Computed values

* Cr2NiPt5 intermetallic (I4/mmm): PBEsol DOS near E_F (about ±0.2 eV) 1.238 states/eV per atom, spin polarization near the Fermi level 57.65 %, shear modulus (VRH average) 122.0 GPa, VRH Young's modulus 315.4 GPa, elastic tensor component C11 440.8 GPa, elastic tensor component C12 129.6 GPa